First-principles data

[DFT (r2SCAN)] tetragonal AuIr3Y2Si4 (space group P-4m2): minimum iridium–silicon bond distance d_min = 2.33 angstrom, minimum gold–silicon bond distance d_min = 2.50 angstrom, minimum yttrium–iridium bond distance d_min = 3.14 angstrom
[DFT (r2SCAN)] rhombohedral NiLa2Ba (space group R3m): per-atom electron population of the occupied Ba(5p) states = 6.0, barium 5p band centre (filled states only, Fermi level at zero) = -14.46 eV, per-atom electron population of the occupied La(5d) states = 2.3, lanthanum 5d band centre (filled states only, Fermi level at zero) = -1.58 eV, per-atom electron population of the occupied La(4f) states = 0.1, lanthanum 4f band centre (filled states only, Fermi level at zero) = -1.66 eV